With r²SCAN, harmonic, we obtain for SnPd₃H [Pm3̄m] (element: Pd) an RMS displacement of Pd along one axis at 298 K (r2SCAN) of 0.101 angstrom.
With r²SCAN, harmonic, we obtain for B2 PdAl [Pm-3m] (element: Pd) an RMS displacement of Pd along one axis at 298 K (r2SCAN) of 0.093 angstrom.